{"formula": "AlCu5Ni2", "sg": "#55", "xc": "r²SCAN", "density of states within about 0.4 eV of the Fermi level [states/eV per atom]": 0.327}
{"formula": "Ga3Rh4Sc", "sg": "#166", "case": "Pd-on-Rh substitution (8-fold site), sublattice concentration 1/16", "xc": "r²SCAN", "density of states within about 0.4 eV of the Fermi level [states/eV per atom]": 0.358}
{"formula": "CoRh2LaB", "sg": "#10", "xc": "HSE", "remark": "doubtful: the cells may be in different spin or electronic states, so their differences needn't come from the stated change", "density of states within about 0.4 eV of the Fermi level [states/eV per atom]": 0.266, "spin polarisation near the Fermi level [%]": -30.99, "largest spin moment on one atom [μB]": 1.743}
{"formula": "Al3Ga4ZnSr2", "sg": "#115", "xc": "GGA-PBEsol", "density of states within about 0.4 eV of the Fermi level [states/eV per atom]": 0.251}
{"formula": "Hf5In2", "sg": "P-1", "case": "Pb substituting for In, 1 in 8", "xc": "LDA", "density of states within about 0.4 eV of the Fermi level [states/eV per atom]": 0.907}
{"formula": "Cu2AgCo2", "sg": "#156", "case": "Zn-on-Co substitution (site 4 of 4), doped with 25% zinc", "xc": "HSE", "density of states within about 0.4 eV of the Fermi level [states/eV per atom]": 0.288, "spin polarisation near the Fermi level [%]": -22.65, "net spin moment of the cell [μB]": 5.961, "largest spin moment on one atom [μB]": 2.158}
{"formula": "In6AsSb5", "sg": "#99", "case": "neutral Sb vacancy defect (site 1 of 5), 24-site supercell", "xc": "r²SCAN", "density of states within about 0.4 eV of the Fermi level [states/eV per atom]": 0.401}
{"formula": "Sc8As4S3", "sg": "#12", "case": "In-on-Sc substitution (next to 3 As and 2 S), doped with 12.5% indium", "xc": "r²SCAN", "density of states within about 0.4 eV of the Fermi level [states/eV per atom]": 0.349}
{"formula": "Hf12ZrAl3", "sg": "P4/mmm", "case": "neutral C interstitial, 32-atom cell", "xc": "MGGAC", "density of states within about 0.4 eV of the Fermi level [states/eV per atom]": 0.863}
{"formula": "Pt3AgCu2Al2", "sg": "Pmmm", "case": "Cd substituting for Cu, 1 in 8", "xc": "r²SCAN", "density of states within about 0.4 eV of the Fermi level [states/eV per atom]": 0.263}
{"formula": "RhIrNb2", "sg": "#123", "case": "neutral Rh-on-Ir antisite defect, 32-site supercell", "xc": "r²SCAN", "density of states within about 0.4 eV of the Fermi level [states/eV per atom]": 0.789}
{"formula": "CdZn3Zr8O2", "sg": "#1", "xc": "GGA-PBEsol", "density of states within about 0.4 eV of the Fermi level [states/eV per atom]": 0.798, "energy of mixing from Zr4Zn2O and Zr4Cd2O in the C2/m structure [meV/atom]": 13.34}
{"formula": "RhFe5", "sg": "#164", "case": "neutral Rh vacancy defect, 36-site supercell", "xc": "r²SCAN", "density of states within about 0.4 eV of the Fermi level [states/eV per atom]": 0.625, "spin polarisation near the Fermi level [%]": -51.65, "largest spin moment on one atom [μB]": 2.921}
{"formula": "AlZn2Te4", "sg": "#111", "case": "Pb-on-Al substitution, sublattice concentration 1/4", "xc": "LDA", "density of states within about 0.4 eV of the Fermi level [states/eV per atom]": 0.545}
{"formula": "Hf2WCr3", "sg": "R-3m", "xc": "GGA-PBEsol", "density of states within about 0.4 eV of the Fermi level [states/eV per atom]": 0.671}
{"formula": "δ-Pd2Al3", "sg": "P-3m1", "xc": "MVS", "density of states within about 0.4 eV of the Fermi level [states/eV per atom]": 0.224}